tetragonal YSc<sub>2</sub>Pd<sub>9</sub> in P4/mmm
functional: r²SCAN
principal component of the electric field gradient at the yttrium site: -0.02 ×10²¹ V/m²
principal component of the electric field gradient at the scandium site: -0.07 ×10²¹ V/m²
asymmetry parameter of the electric field gradient at Sc: 0.00
magnitude of the Sc quadrupole coupling constant: 0.393 MHz
maximum scandium nuclear quadrupole resonance (NQR) frequency: 0.084 MHz

GdY2SbO7 in Cmcm
functional: r²SCAN
principal component of the electric field gradient at the gadolinium site: -21.1 ×10²¹ V/m²
asymmetry parameter of the electric field gradient at Gd: 0.97
magnitude of the Gd quadrupole coupling constant: 649 MHz
maximum gadolinium nuclear quadrupole resonance (NQR) frequency: 372 MHz
principal component of the electric field gradient at the yttrium site: -8.52 ×10²¹ V/m²
asymmetry parameter of the electric field gradient at Y: 0.72